Computed values

With r²SCAN, we obtain for CF2La4N [P2/m] a mean atoms-in-molecules (AIM) basin volume for La of 22.7 Å3, a mean atoms-in-molecules (AIM) basin volume for C of 18.1 Å3, a mean atoms-in-molecules (AIM) basin volume for N of 15.3 Å3 and a mean atoms-in-molecules (AIM) basin volume for F of 13.6 Å3.
With r²SCAN, we obtain for Ba3PuNb2O9 [P-3m1] an E_form of -3.19 eV/atom.
Calculations on Cl11Nb3RbV [Pnma] with r²SCAN+U yield an electric field gradient V_zz at Rb of -1.15 ×10²¹ V/m², an EFG asymmetry parameter η at the Rb site of 0.51, an absolute value of eQV_zz/h at the rubidium nucleus of 3.73 MHz, a highest zero-field quadrupole resonance frequency of the Rb nuclei of 1.94 MHz, an electric field gradient V_zz at V of 0.63 ×10²¹ V/m² and an EFG asymmetry parameter η at the V site of 0.26.
With r²SCAN, we obtain for Hf2FeGe2 [C2/m] an average net Bader charge per Hf atom of 1.42 e, an average net Bader charge per Fe atom of -0.30 e and an average net Bader charge per Ge atom of -1.27 e.
Calculations on AlHoO3 perovskite with r²SCAN yield a shear elastic modulus of 128 GPa, an elastic modulus (E) of 321 GPa, a negative ratio of transverse to axial strain of 0.25, a mass per unit volume of 7.92 g cm⁻³, a bulk modulus B of 216 GPa and an A^U of 0.22.
With r²SCAN+SOC, we obtain for ClHOSr [P63mc] a SOC-induced valence-band spin splitting of 0.00 meV and a magnitude of the conduction-band spin splitting of 0.00 meV.
Calculations on orthorhombic Br2Pb with r²SCAN shifted to the HSE06 gap+SOC yield a refractive index for 589 nm light polarised parallel to the a-axis of 2.57, an index of refraction for b-polarized light (589 nm) of 2.63 and a refractive index at 589 nm for light polarized along c of 2.57. In the lab, Br2Pb (Pnma) shows a refractive index of 2.53 (white light).
Calculations on CLaMn [P-1] with r²SCAN yield an E_form of -0.15 eV/atom.
With r²SCAN, we obtain for O6RbTaU [Imma] an energy above the ground-state hull of 22 meV atom⁻¹, an atomization energy per atom of 6.53 eV/atom, a mass per unit volume of 6.38 g cm⁻³ and a SOC-corrected formation energy of -3.088 eV/atom.
With r²SCAN, we obtain for Au4Ba2Sn3Zn [P-4m2] an electronic density of states at the Fermi level N(E_F) of 0.41 per eV per atom.
With r²SCAN+rVV10, we obtain for S6TeTi2 [C2/m] an electron effective mass m_e* along the b direction of 0.38 m_e, an electron effective mass at 5° from c* of 1.2 m_e and a conduction-band effective mass at 5° from the a axis of 6.8 m_e.
Calculations on Li2MoO6U [P1] with r²SCAN+U yield a computed bandgap energy of 1.29 eV.